Simulation summary

| compound | system | theory | Fe–C distance to the 4 nearest C neighbors [Å] | radial force constant k_r between Fe and each of its 4 nearest C neighbours [eV/Å²] |
|---|---|---|---|---|
| diamond (C) | substitutional iron atom, q = +1, spin S = 1/2 | DFT-r2SCAN | 1.75 | 26.1 |